Computed values

- intermetallic La3Hg (#194): GGA-PBEsol formation energy -0.25 eV/atom
- Ba5Cr5O14 (barium chromium oxide) (#164), (01-12) face: r²SCAN work function 3.67 eV
- Be2SeS(112) slab (#115): r2SCAN+rVV10 ionization potential 6.44 eV
- Ge2BAs(114) slab (#122): r²SCAN surface energy 1.25 J/m2
- Bi4GeSe7 (#164): HSE calculated least direct gap 0.86 eV
- Mg11Cd4BeTe16 (magnesium cadmium beryllium telluride) (#121), (110) face: r²SCAN surface energy 0.34 J/m2
- Al2Te4O11 (#14): r2SCAN+rVV10 density 5.13 g/cm³, energy above competing phases 14 meV/atom, cohesive energy 4.65 eV/atom
- Al5C3N (#186): the study of doping limits (r2SCAN, against HSE06's band edges) n-type doping limit below the conduction-band bottom 0.45 eV, p-type doping limit above the valence-band top 1.20 eV